Computed values

| formula | space group | system | functional | electronic density of states near the Fermi level (within about 0.2 eV) [states/eV per atom] |
|---|---|---|---|---|
| SrCuSn | P63/mmc | on the lattice of SrCuGe | r2SCAN | 0.594 |